Calculations on Sr₂Pd₆As₅ in I4/mmm with DFT-r2SCAN yield an imaginary part of the dielectric constant due to interband transitions at 3 eV of 9.0 and an imaginary part of the dielectric constant due to interband transitions at 5 eV of 6.1.